Calculated properties

Compound  System  Method  Remark  Result
gaseous SnMe2(NH2)  name: amidodimethyltin  r2SCAN-D4//ωB97X-D3(BJ)  not checked against measurements  vertical ionization energy 7.03 eV; adiabatic ionization energy 6.29 eV; vertical electron affinity 0.83 eV; adiabatic electron affinity 1.53 eV; anion vertical detachment energy 2.07 eV
gaseous GaFCl  name: chlorofluorogallium  B2GP-PLYP-D3(BJ)//ωB97X-D3(BJ)  not checked against measurements  vertical ionization energy 9.78 eV; adiabatic ionization energy 8.61 eV; vertical electron affinity 2.37 eV; adiabatic electron affinity 2.95 eV; anion vertical detachment energy 3.49 eV
gaseous Ni(OMe)2  name: dimethoxonickel  PBE0-D3(BJ)//ωB97X-D3(BJ)  not checked against measurements  vertical ionization energy 9.21 eV; vertical electron affinity 1.03 eV; adiabatic electron affinity 1.41 eV; anion vertical detachment energy 1.69 eV
gaseous SiFI  name: fluoroiodosilylene  B2GP-PLYP-D3(BJ)//ωB97X-D3(BJ)  -  vertical ionization energy 9.54 eV; adiabatic ionization energy 9.33 eV
gaseous SiF2BrI  name: bromodifluoroiodosilane  B2GP-PLYP-D3(BJ)//ωB97X-D3(BJ)  -  vertical ionization energy 10.37 eV; adiabatic ionization energy 10.11 eV
gaseous Ph  name: phenyl radical  ωB97M-V//ωB97X-D3(BJ)  not checked against measurements  vertical ionization energy 9.01 eV; vertical electron affinity 0.66 eV; anion vertical detachment energy 1.50 eV
gaseous CNMe  name: methyl isocyanide  PBE0-D3(BJ)//ωB97X-D3(BJ)  -  vertical ionization energy 11.24 eV; adiabatic ionization energy 11.18 eV
gaseous FeCl2(CO)  name: carbonyldichloroiron  r2SCAN-D4//ωB97X-D3(BJ)  not checked against measurements  vertical ionization energy 9.30 eV; adiabatic ionization energy 9.11 eV; vertical electron affinity 1.79 eV; adiabatic electron affinity 2.79 eV; anion vertical detachment energy 3.10 eV
gaseous CH3Br  name: bromomethane  CCSD(T)//ωB97X-D3(BJ)  -  vertical ionization energy 10.49 eV; adiabatic ionization energy 10.39 eV
gaseous C2F3Cl  name: chlorotrifluoroethylene  r2SCAN-D4//ωB97X-D3(BJ)  this method's mean absolute error is over its lab check's limit  vertical ionization energy 9.70 eV; adiabatic electron affinity 0.40 eV
gaseous AsS  name: arsenic monosulfide  PBE0-D3(BJ)//ωB97X-D3(BJ)  not checked against measurements  vertical ionization energy 8.06 eV; adiabatic ionization energy 8.00 eV; vertical electron affinity 1.53 eV; adiabatic electron affinity 1.71 eV; anion vertical detachment energy 1.80 eV
gaseous SbCl2I  name: dichloroiodoantimony  r2SCAN-D4//ωB97X-D3(BJ)  not checked against measurements  vertical ionization energy 9.55 eV; adiabatic ionization energy 9.47 eV; adiabatic electron affinity 2.11 eV
gaseous HOI  name: hypoiodous acid  PBE0-D3(BJ)//ωB97X-D3(BJ)  not checked against measurements  vertical ionization energy 9.70 eV; adiabatic ionization energy 9.63 eV; vertical electron affinity 0.68 eV; adiabatic electron affinity 1.73 eV; anion vertical detachment energy 2.99 eV
gaseous Ti(OEt)2  name: diethoxotitanium  r2SCAN-D4//ωB97X-D3(BJ)  not checked against measurements  vertical ionization energy 6.45 eV; adiabatic ionization energy 6.16 eV; vertical electron affinity 0.28 eV; adiabatic electron affinity 0.35 eV; anion vertical detachment energy 0.36 eV
gaseous i-C4H10  name: isobutane  r2SCAN-D4//ωB97X-D3(BJ)  this method's mean absolute error is over its lab check's limit  vertical ionization energy 10.92 eV
gaseous ZnMe2(thf)  name: dimethyl(tetrahydrofuran)zinc  ωB97M-V//ωB97X-D3(BJ)  not checked against measurements  vertical ionization energy 8.82 eV; adiabatic ionization energy 7.71 eV
gaseous FCN  name: cyanogen fluoride  PBE0-D3(BJ)//ωB97X-D3(BJ)  -  vertical ionization energy 13.43 eV; adiabatic ionization energy 13.05 eV
gaseous Ni(OAc)2  name: bis(acetato)nickel  ωB97M-V//ωB97X-D3(BJ)  not checked against measurements; a ground state's spin is unsure  vertical ionization energy 10.15 eV; adiabatic ionization energy 9.06 eV; vertical electron affinity 0.74 eV; adiabatic electron affinity 1.61 eV
gaseous GeMeCl  name: chloro(methyl)germanium  ωB97M-V//ωB97X-D3(BJ)  not checked against measurements  vertical ionization energy 9.12 eV; adiabatic ionization energy 8.78 eV; vertical electron affinity 0.77 eV; adiabatic electron affinity 0.97 eV; anion vertical detachment energy 1.11 eV
gaseous TaO2H  name: hydridodioxotantalum  ωB97M-V//ωB97X-D3(BJ)  not checked against measurements  vertical ionization energy 10.64 eV; adiabatic ionization energy (the cation is rearranged) 7.87 eV; vertical electron affinity 2.09 eV; adiabatic electron affinity 2.23 eV; anion vertical detachment energy 2.44 eV
gaseous Au(PF3)  name: (trifluorophosphine)gold  r2SCAN-D4//ωB97X-D3(BJ)  not checked against measurements  vertical ionization energy 7.67 eV; adiabatic ionization energy 7.39 eV; vertical electron affinity 1.02 eV; adiabatic electron affinity 2.10 eV; anion vertical detachment energy 2.81 eV
gaseous Ir(EtCp)(cod)  name: (1,5-cyclooctadiene)(ethylcyclopentadienyl)iridium  PBE0-D3(BJ)//ωB97X-D3(BJ)  not checked against measurements  vertical ionization energy 6.91 eV; adiabatic ionization energy 6.51 eV
gaseous OsBr2  name: osmium dibromide  r2SCAN-D4//ωB97X-D3(BJ)  not checked against measurements  vertical ionization energy 8.54 eV; adiabatic ionization energy 8.52 eV; vertical electron affinity 2.95 eV; adiabatic electron affinity 2.98 eV; anion vertical detachment energy 2.84 eV
gaseous Ga(tBu)3  name: tris(tert-butyl)gallium  r2SCAN-D4//ωB97X-D3(BJ)  this method's mean absolute error is over its lab check's limit  vertical ionization energy 7.58 eV